First-principles data

* CsCaMnCl5 (C2/c): r2SCAN+U+rVV10 magnetic polarization J 0.23 T
* zinc chromium oxide Zn2Cr2O7 (Cm): r2SCAN+U magnetic polarization J 0.18 T
* titanium vanadium telluride TiV2Te6 (P-1): r2SCAN+rVV10 magnetic polarization J 0.14 T, spin polarization ratio at the Fermi level 46 %
* nickel iridium silicide Ni6Ir2Si (C2/m): r²SCAN magnetic polarization J 0.46 T, spin polarization ratio at the Fermi level -43 %